We ran B3LYP on monoclinic NaLa2AgTe4 in P2/m, no. 10 and found that its calculated band gap is 2.45 eV.

We ran GGA-PBEsol on KTaO3 in Pm-3m (-1.5% biaxial strain in the (110) plane) and found that its calculated band gap is 2.07 eV. In experiments on unstrained KTaO3 (perovskite, Pm-3m), the band gap is 3.5 eV.

We ran HISS on tetragonal Ta2Mo5 in I4/mmm, no. 139 and found that its calculated band gap is 0.00 eV.

When rhombohedral SrVF6 in R-3m, no. 166 (+2% biaxial strain in the (11-20) plane, other dimensions held) is calculated with HSE06 hybrid DFT (remark: doubtful: the cells may differ in a second way, such as a distortion that only some of them made, so their differences needn't come from the stated change), the calculated band gap is 3.30 eV.

When tetragonal RbSr2Ca3 in P4/mmm, no. 123 (on the lattice of BaSr2Ca3) is calculated with PBEsol+D3(BJ), the calculated band gap is 0.00 eV.

When rhombohedral EuOH in R-3m, no. 166 (-3% biaxial strain in the (0001) plane) is calculated with r2SCAN meta-GGA (remark: doubtful: the gap is so narrow that the bands may be crossed or inverted), the calculated band gap is 0.11 eV.

When tetragonal HfCr5Ga2 in P-4m2, no. 115 is calculated with HSE06 hybrid DFT, the calculated band gap is 0.00 eV.

We ran HISS on orthorhombic ordered Ba0.5Sr0.5CuSb in Imm2, no. 44 (remark: doubtful) and found that its calculated band gap is 0.61 eV.

When zinc-blende Si0.5Ge0.5 (-1.2% biaxial strain in the (110) plane) is calculated with TPSSh, the calculated band gap is 0.87 eV. In experiments on Si0.5Ge0.5 (alloy, amorphous), the optical gap is 1.43 eV (film, hydrogenated a-Si,Ge:H, about 50 at.% Ge, magnetron sputtered, Tauc plot).

We ran r²SCAN+D3(BJ) on monoclinic MgV2O2F8 in C2/m, no. 12 and found that its calculated band gap is 3.79 eV.

When NaSe in C2/m is calculated with HSE06 hybrid DFT, the calculated band gap is 1.71 eV.

When orthorhombic In2S2Te in Immm, no. 71 is calculated with HSE06 hybrid DFT, the calculated band gap is 0.00 eV.

When tetragonal AlB3N4 in P-4m2, no. 115 (+2.4% biaxial strain in the (001) plane) is calculated with HSE06 hybrid DFT, the calculated band gap is 4.61 eV.

When tetragonal Au4Al2Sn3BiSb2 in I-42m, no. 121 (on the lattice of Au4In2Sn3BiSb2) is calculated with HSE06 hybrid DFT, the calculated band gap is 0.00 eV.

We ran DD-RSH-CAM on SiSSe in P21/c and found that its calculated band gap is 4.43 eV.

When orthorhombic V4WRu in Cmmm, no. 65 (-1% biaxial strain in the (001) plane) is calculated with HSE06 hybrid DFT, the calculated band gap is 0.00 eV.